Simulation summary

amorphous Ge28Sb17S55; r²SCAN+D3 (remark: a learned potential made the glass); formation energy -0.202 eV/atom
amorphous As24Te76; r²SCAN+D3 (remark: a learned potential made the glass); formation energy 0.121 eV/atom
amorphous SiMgO$_x$N$_y$ (Si:Mg = 63:37, O:N = 79:21); r2SCAN (remark: a learned potential made the glass); formation energy -2.478 eV/atom